PBE+D4 run on ordered Cd0.6Hg0.4Te (I-4m2), (1 0 0)-oriented surface, 9.2 Å film (remark: doubtful: it includes the strain energy of another functional's geometry) finished: surface formation energy = 0.31 J/m2
PET-MAD-S 1.6 (machine-learned potential) run on t-ZrO2, (1 0 0)-oriented surface, 9.0 Å film finished: surface formation energy = 1.67 J/m2; vs experiment: ZrO2 (tetragonal, P42/nmc): mean surface energy 0.9 J/m² (powder, nanostructure, surface enthalpy, nanocrystalline, area from XRD crystallite size, oxide melt solution calorimetry)